Calculated properties

DFT (PBEsol) predicts that the band of the antisymmetric N-C stretch of CH3 bonded to N (mixed with the rock of CH3 bonded to N; one mode per cell) at the reacting site after the step SiMe3(NMe2) → SiMe3* + NMe2* on adsorbate-free α-quartz SiO2(0001) closed by ≡Si-O-Si≡ bridges (1.4 nm² supercell) (remark: such values missed their lab check in r2SCAN+rVV10; the product may have lower forms) has a ν̃_harm of 1186 1/cm.